Computed values

* Ba2CuSn3 (#69): r²SCAN mean atomic volume 32.8 Å³/atom